Simulation summary

When monoclinic N₂SY₄ in C2/m is calculated with HSE06, the calculated band gap is 0.0 eV.
We ran HSE06 on orthorhombic BiRh₃Te in Pmc2₁ and found that its calculated band gap is 0.0 eV.
We ran HSE06 on cubic HgPoRb₂ in Fm3̄m and found that its calculated band gap is 2.3 eV.
We ran HSE06 on cubic PdSe₈V₄ in F4̄3m and found that its calculated band gap is 0.0 eV.
When monoclinic Ge₂Pd₈Te in C2/m is calculated with r2SCAN, the calculated band gap is 0.0 eV.
When BaBO2(OH) in P21/c is calculated with HSE06, the calculated band gap is 5.8 eV.
When triclinic V(C₄O₄)(OH)·3H₂O in P1̄ is calculated with HSE06, the calculated band gap is 3.0 eV.
We ran HSE06 on hexagonal Ag₂S₆SnV₃ in P6̄2m and found that its calculated band gap is 0.0 eV.